Simulation summary

We ran HSE06 on RbLa$_{2}$AgS$_{4}$ [Cmcm] and found that its computed E$_{g}$^dir is 2.46 eV and its computed E$_{g}$ (with SOC) is 2.37 eV. We ran HSE06 on neighborite (sodium magnesium trifluoride) and found that its computed E$_{g}$^dir is 9.41 eV and its computed E$_{g}$ (with SOC) is 9.41 eV.